Relaxed structures from a DFT study of the aqueous cleavage of the Si-N bond of Si(NHSiH3)(NH2)2-NHSiH3 (a cluster model of silicon nitride) by OH⁻ with N(CH3)4⁺; 3 further explicit waters, its parts already together

They can include metastable forms and fragments. Learned potentials proposed many of the starting structures.

The reactants' complex (4 C, 31 H, 5 N, 4 O and 3 Si atoms, singlet), relaxed in B3LYP-D4 in a continuum of water:
47
pbc="F F F"
N -0.309 1.636 1.34
Si -1.516 1.269 0.147
N -1.929 2.414 -1.071
N -0.916 -0.084 -0.725
Si -1.283 -0.548 -2.341
N -2.971 1.066 1.049
Si -4.592 1.16 0.47
O -2.682 -1.065 3.38
C 4.665 0.314 -1.059
N 3.208 0.031 -0.852
C 2.837 -1.233 -1.568
C 2.931 -0.129 0.613
C 2.395 1.169 -1.395
O -0.193 -2.38 0.927
O -2.738 -2.671 1.083
O 0.044 -0.724 2.932
H 0.641 1.781 0.999
H -0.538 2.381 1.999
H -1.269 2.611 -1.821
H -2.417 3.268 -0.81
H -0.525 -0.856 -0.158
H -2.739 -0.692 -2.616
H -0.637 -1.86 -2.602
H -0.76 0.431 -3.332
H -2.873 0.545 1.926
H -5.498 0.722 1.562
H -4.962 2.547 0.079
H -4.85 0.3 -0.718
H -1.707 -0.907 3.344
H 4.849 0.423 -2.134
H 5.244 -0.524 -0.655
H 4.917 1.242 -0.532
H 1.773 -1.431 -1.395
H 3.446 -2.051 -1.168
H 3.032 -1.097 -2.638
H 3.537 -0.96 0.992
H 3.198 0.804 1.122
H 1.865 -0.344 0.743
H 1.334 0.935 -1.247
H 2.62 1.278 -2.462
H 2.667 2.081 -0.851
H 0.351 -3.177 0.873
H -3.093 -2.138 0.356
H -2.829 -1.649 2.6
H -1.712 -2.602 0.987
H -0.037 0.129 2.437
H 0.021 -1.418 2.191

The products' complex (4 C, 31 H, 5 N, 4 O and 3 Si atoms, singlet), relaxed in B3LYP-D4 in a continuum of water:
47
pbc="F F F"
N -3.02 -0.614 -0.469
Si -1.566 -1.513 -0.176
N -1.616 -3.246 -0.469
N -1.389 -1.433 1.554
Si -2.056 -0.284 2.65
N 1.963 -1.522 0.741
Si 1.954 -1.353 2.463
O -1.048 0.317 -3.304
C 1.252 4.182 -0.328
N 0.747 2.774 -0.409
C -0.711 2.781 -0.757
C 1.512 2.026 -1.46
C 0.934 2.096 0.914
O -0.387 -0.897 -1.063
O 1.044 -4.163 0
O 1.084 -2.537 -2.535
H -3.902 -0.942 -0.079
H -3.174 -0.236 -1.401
H -2.323 -3.769 0.05
H -1.685 -3.518 -1.45
H -0.941 -2.236 1.994
H -1.8 1.111 2.216
H -1.429 -0.49 3.983
H -3.531 -0.411 2.832
H 2.828 -1.26 0.27
H 1.102 -2.397 3.084
H 1.476 -0.039 2.97
H 3.354 -1.547 2.921
H -0.806 -0.145 -2.44
H 1.115 4.658 -1.306
H 0.679 4.714 0.44
H 2.316 4.155 -0.063
H -1.25 3.338 0.019
H -1.063 1.745 -0.798
H -0.834 3.267 -1.732
H 1.351 2.521 -2.425
H 1.139 0.997 -1.489
H 2.575 2.044 -1.192
H 2.005 2.064 1.143
H 0.529 1.082 0.837
H 0.393 2.665 1.678
H -1.315 -0.398 -3.898
H 0.522 -1.907 -1.988
H 0.09 -3.904 -0.112
H 1.162 -1.181 0.189
H 1.249 -3.265 -1.911
H 1.472 -3.327 0.304

An intermediate (4 C, 31 H, 5 N, 4 O and 3 Si atoms, singlet), relaxed in B3LYP-D4 in a continuum of water:
47
pbc="F F F"
N 0.282 1.855 -3.185
Si 0.218 1.053 -1.592
N 1.927 0.365 -1.859
N -0.442 -0.578 -1.469
Si -2.079 -0.997 -1.193
N 0.632 1.942 -0.124
Si 2.169 2.25 0.561
O -1.512 1.686 -1.39
C 0.998 -1.511 1.721
N 0.023 -1.368 2.85
C -1.087 -2.361 2.681
C -0.544 0.02 2.848
C 0.723 -1.62 4.151
O -2.792 2.422 0.81
O -0.658 0.037 -5.026
O 1.835 -1.18 -4.132
H 1.21 2.012 -3.577
H -0.255 2.715 -3.279
H 2.665 1.05 -2.032
H 2.265 -0.244 -1.112
H 0.197 -1.354 -1.627
H -2.642 -0.551 0.109
H -3.036 -0.568 -2.252
H -2.14 -2.491 -1.169
H -0.133 2.45 0.316
H 1.975 3.15 1.733
H 3.124 2.934 -0.36
H 2.885 1.042 1.054
H -2.024 1.723 -2.209
H 0.483 -1.278 0.781
H 1.82 -0.804 1.882
H 1.374 -2.54 1.715
H -1.587 -2.164 1.727
H -0.656 -3.369 2.686
H -1.792 -2.241 3.512
H -1.051 0.187 1.892
H -1.253 0.108 3.68
H 0.28 0.732 2.97
H 1.137 -2.635 4.133
H 1.525 -0.882 4.262
H -0.005 -1.518 4.965
H -2.326 2.125 -0.024
H -2.845 1.622 1.353
H -1.398 -0.435 -4.617
H -0.376 0.72 -4.337
H 0.992 -0.894 -4.536
H 1.891 -0.62 -3.29

An intermediate (4 C, 31 H, 5 N, 4 O and 3 Si atoms, singlet), relaxed in B3LYP-D4 in a continuum of water:
47
pbc="F F F"
N 0.868 -1.007 -1.864
Si 1.824 -0.611 -0.469
N 3.359 -1.425 -0.181
N 1.132 0.238 0.889
Si 1.508 1.841 1.385
N 0.933 -2.409 0.423
Si -0.812 -2.679 0.281
O 2.483 0.869 -1.094
C -3.432 2.578 -1.77
N -2.242 1.727 -1.449
C -1.002 2.372 -1.992
C -2.408 0.373 -2.071
C -2.116 1.58 0.038
O 3.722 -1.377 2.667
O 1.23 -2.115 3.208
O -0.893 -0.724 3.753
H 0.636 -1.964 -2.112
H 1.004 -0.45 -2.703
H 4.161 -1.002 -0.65
H 3.415 -2.434 -0.299
H 0.708 -0.313 1.628
H 2.958 2.104 1.602
H 0.829 2.053 2.694
H 1.01 2.893 0.464
H 1.44 -3.221 0.057
H -1.132 -3.121 -1.094
H -1.24 -3.738 1.231
H -1.521 -1.427 0.61
H 2.991 0.782 -1.91
H -3.504 2.68 -2.859
H -4.328 2.088 -1.371
H -3.293 3.561 -1.302
H -1.105 2.459 -3.081
H -0.897 3.363 -1.536
H -0.142 1.743 -1.738
H -2.535 0.503 -3.153
H -1.506 -0.214 -1.862
H -3.295 -0.103 -1.637
H -3.026 1.101 0.417
H -1.998 2.578 0.476
H -1.237 0.962 0.253
H 2.795 -1.668 2.931
H 3.666 -1.341 1.679
H 1.16 -2.983 3.63
H 1.159 -2.365 1.453
H -1.263 -0.472 2.894
H -0.066 -1.285 3.533

An intermediate (4 C, 31 H, 5 N, 4 O and 3 Si atoms, singlet), relaxed in B3LYP-D4 in a continuum of water:
47
pbc="F F F"
N -1.956 -0.68 -3.46
Si -1.047 -0.227 -2.045
N -2.346 -1.421 -0.997
N 0.254 -1.261 -1.479
Si 1.734 -1.535 -2.297
N -1.54 1.104 -1.016
Si -1.377 2.773 -1.367
O 0.014 0.766 -3.053
C 0.47 0.647 1.985
N 1.932 0.837 1.713
C 2.588 -0.502 1.566
C 2.565 1.582 2.849
C 2.1 1.618 0.444
O -2.009 -1.718 1.847
O 0.004 -3.143 1.043
O -2.99 0.684 1.747
H -2.89 -1.075 -3.418
H -1.818 -0.162 -4.322
H -2.331 -2.373 -1.372
H -3.308 -1.087 -1.101
H 0.08 -1.903 -0.703
H 2.431 -2.661 -1.613
H 1.575 -1.915 -3.729
H 2.669 -0.375 -2.276
H -2.066 0.908 -0.162
H 0.03 3.258 -1.431
H -2.048 3.534 -0.277
H -2.013 3.188 -2.65
H 0.74 1.19 -2.577
H 0.007 1.633 2.1
H 0.36 0.059 2.904
H 0.027 0.12 1.135
H 2.46 -1.057 2.502
H 3.652 -0.349 1.352
H 2.103 -1.035 0.741
H 2.426 0.999 3.767
H 3.633 1.705 2.632
H 2.077 2.559 2.938
H 3.172 1.738 0.247
H 1.621 2.596 0.573
H 1.618 1.064 -0.367
H -2.694 -2.316 2.179
H -2.18 -1.507 0.03
H -0.8 -2.607 1.376
H -0.371 -3.965 0.697
H -3.929 0.584 1.538
H -2.63 -0.27 1.808

An intermediate (4 C, 31 H, 5 N, 4 O and 3 Si atoms, singlet), relaxed in B3LYP-D4 in a continuum of water:
47
pbc="F F F"
N -2.647 1.429 -0.825
Si -2.621 0.418 0.622
N -3.746 -0.89 0.855
N -1.476 -0.949 -0.498
Si -2.219 -1.947 -1.757
N -1.219 0.574 1.659
Si -0.928 1.795 2.827
O -3.568 1.622 1.474
C 3.909 -0.302 -0.159
N 2.803 -0.093 -1.15
C 1.845 0.932 -0.623
C 2.08 -1.388 -1.372
C 3.379 0.385 -2.449
O -0.667 3.391 -0.743
O -0.263 -2.611 1.271
O 1.647 -1.537 2.623
H -3.457 2.045 -0.883
H -2.514 0.998 -1.737
H -3.445 -1.86 0.888
H -4.528 -0.747 1.49
H -0.713 -0.392 -0.894
H -3.189 -1.15 -2.541
H -1.169 -2.455 -2.676
H -2.894 -3.091 -1.11
H -0.494 -0.138 1.595
H -1.886 1.808 3.968
H 0.429 1.561 3.394
H -0.936 3.174 2.261
H -3.871 1.34 2.347
H 4.427 0.652 -0.011
H 3.469 -0.65 0.782
H 4.598 -1.054 -0.561
H 1.419 0.565 0.317
H 1.053 1.082 -1.364
H 2.392 1.868 -0.457
H 1.275 -1.218 -2.095
H 2.796 -2.123 -1.761
H 1.666 -1.725 -0.416
H 3.899 1.334 -2.27
H 2.558 0.526 -3.161
H 4.081 -0.372 -2.818
H -1.356 2.663 -0.744
H -0.541 3.598 0.194
H -0.948 -2.887 1.897
H -0.999 -1.607 0.208
H 0.873 -1.951 2.083
H 1.699 -0.619 2.323
